Simulation summary

The reaction N-H* + SiH2Me2 → N-SiHMe2* + H2 (first ligand exchange) on β-Si3N4(0001) with 6.0 NH2 and 6.0 NH per nm² (1.50 nm² cell) was studied in HSE06-D3(BJ)//r2SCAN+rVV10 (remark: r2SCAN+rVV10 missed its lab check on barriers), where its activation barrier (from the adsorbed state) equals 1.48 eV, its transition-state energy (relative to the separated reactants) equals 1.07 eV, its reverse barrier (from the adsorbed products) equals 1.89 eV and its overall barrier (largest rise from any state to a later one, desorption included) equals 1.48 eV. the reaction of SiF4 with SiHCl3 to form SiCl3SiF3 and HF in the gas phase was studied in r2SCAN-D4//ωB97X-D3(BJ) (remark: not checked against measurements), where its reaction enthalpy at 298 K equals 167.4 kJ/mol. An O atom (bonded to 2 In and 2 Zn; 2.71 Å from the defect) at an O vacancy holding two H (charge +2; as one H on metal and a hydroxyl; the missing O was bonded to 2 In, 1 Ga and 1 Zn; nearest metals In at 2.2 Å, Zn at 2.2 Å, In at 2.3 Å, Ga at 2.3 Å and In at 3.4 Å) in amorphous In-Ga-Zn oxide (In:Ga:Zn = 5:1:3) was studied in DFT (r2SCAN) (remark: such values missed their lab check; a learned potential made the glass), where its quadrupole coupling C_Q of ¹⁷O equals -2.52 MHz and its field-gradient asymmetry η equals 0.75. Within r2SCAN with HSE06 band edges + a polaron self-interaction correction, hafnium-site zinc in ordered Hf0.5Zr0.5O2 (P-1) (chemically ordered alloy, growth conditions giving the lowest formation energy, Δμ(Zn) = -2.18 eV, Δμ(Hf) = -9.21 eV with respect to elemental Zn and Hf) (remark: not checked against measurements) is found to have a formation energy with Fermi level at valence band top (charge -1) of 4.88 eV. Within binary-encounter-Bethe (BEB) theory on G0W0 levels//ωB97X-D3(BJ), gaseous Pt(CO)3(SMe2) (name: tricarbonyl(dimethyl sulfide)platinum) (remark: not checked against measurements) is found to have a total electron-impact ionization cross section at 8 eV of 0.0121 Å², a total electron-impact ionization cross section at 10 eV of 0.843 Å², a total electron-impact ionization cross section at 12 eV of 2.19 Å², a total electron-impact ionization cross section at 15 eV of 4.40 Å², a total electron-impact ionization cross section at 20 eV of 9.68 Å² and a total electron-impact ionization cross section at 30 eV of 17.8 Å². a polar orthorhombic Hf0.5Zr0.5O2(111) thin film (space group Pca2_1) with iridium (111) top and bottom electrodes shorted together (6 cation planes thick, ordered alloy, fcc Ir strained to fit the film, abrupt single-domain model, polarization counted from cubic fluorite, polarized from bottom to top, with one O vacancy just under cation plane 6 from the bottom (by its place in the cubic fluorite), on a site that is fourfold in the bulk, one per 45 Å², neutral cell) was studied in LDA on r2SCAN+rVV10 geometries (remark: not checked against measurements), where its vacancy formation energy (relative to O2 at 0 K, uncorrected) equals 5.44 eV. An O atom (bonded to 2 Ga and 1 Zn; 3.18 Å from the defect) at an O vacancy (charge 0; the missing O was bonded to 1 Ga and 2 Zn; nearest metals Ga at 1.4 Å, Zn at 1.5 Å, Zn at 1.8 Å, Ga at 3.3 Å and Ga at 3.4 Å) in non-crystalline Ga-Zn oxide of metal composition Ga:Zn = 1:1 was studied in HSE06 on r2SCAN geometries (remark: such values missed their lab check; a learned potential made the glass), where its quadrupole coupling C_Q of ¹⁷O equals 4.33 MHz. Within r2SCAN+rVV10, a free-standing (0001) film of 7 cation layers cut from wurtzite (P63mc) GaN (2×2 cell, with 3 × (OH⁻ added on the positive face and H⁺ added on the negative face), doped with 1 Sc for Ga per 35 Å² cell, dopants in the outermost cation layer at the polarization's positive face) (remark: not checked against measurements; sensitive to the arrangement of H; the k-mesh can miss a band edge) is found to have an ionisation energy (polarization's positive face) of 5.19 eV, an ionisation energy (polarization's negative face) of 4.05 eV, an electron affinity (polarization's positive face) of 3.03 eV, an electron affinity (polarization's negative face) of 1.90 eV and a calculated band gap (counting any surface states) of 2.15 eV.